## FeRu in R-3m
MS2 results
remark: not the ground state
DOS near E_F (about ±0.2 eV): 0.950 states/eV per atom
average electron speed at the Fermi level: 4.821 10⁵ m/s
spin polarisation in the vicinity of the Fermi level: 3.38 %
max. atomic spin moment m_s: 2.028 μ_B